Si on Al's site next to Zr on Al's site in α-Al2O3 (R-3c) (charge -2) was studied in r2SCAN (remark: such values missed their lab check, which had only other elements), where its initial-state Al 2p binding-energy shift from the perfect crystal (mean over 3 atoms 3.3 Å from the defect's centre) equals -0.88 eV and its initial-state Al 2p binding-energy shift from the perfect crystal (one atom 3.7 Å from the defect's centre) equals -1.29 eV.